DFT results

MoSi2 (space group P4/mmm), fixed FeSi2 cell; DFT (r2SCAN); theoretical bandgap energy 0.00 eV
TiSnPtSe6 (space group P312), at 3 GPa; PBEsol+DMFT; theoretical bandgap energy 0.00 eV
CaSiO3 (space group Imma); GW (G₀W₀@r2SCAN); theoretical bandgap energy 6.76 eV
Cr3Si-type Nb3Rh; optB88-vdW; theoretical bandgap energy 0.00 eV; vs measured: band gap = 0 eV (A15, a metal, no gap)
ordered InP0.25Sb0.75 (space group P-4m2); DFT (r2SCAN) (remark: doubtful: the gap is so narrow that the bands may be crossed or inverted); theoretical bandgap energy 0.04 eV
AgAuCuTaTe4 (space group P222); DFT-PBEsol; theoretical bandgap energy 0.94 eV
BaO (space group P63/mmc); HISS+SOC; theoretical bandgap energy 4.05 eV; vs measured: BaO (rocksalt, Fm-3m): band gap = 4.0 eV
PtPdSe4 (space group P21/c), +4.5% (001) biaxial strain; hybrid DFT (HSE06); theoretical bandgap energy 0.00 eV
Ga2Al2PN3 (space group R3m); DFT (r2SCAN); theoretical bandgap energy 0.00 eV
ordered In0.2Al0.8As0.8P0.2 (space group R3m); HSEsol; theoretical bandgap energy 1.43 eV
ordered ZrHf0.5Ti1.5O (space group Imm2); PBEsol+DMFT; theoretical bandgap energy 0.00 eV
Hf2Ti2C (space group P-3m1); WC; theoretical bandgap energy 0.00 eV
ordered Sn2.5Ge0.5SiC (space group Cm); HISS; theoretical bandgap energy 0.00 eV
Cs2AgAuTe2 (space group P-6m2); LAK; theoretical bandgap energy 0.00 eV
B2NP (space group P3m1); hybrid DFT (HSE06); theoretical bandgap energy 1.08 eV
CaCdSi (space group P4/nmm); HISS+SOC; theoretical bandgap energy 0.00 eV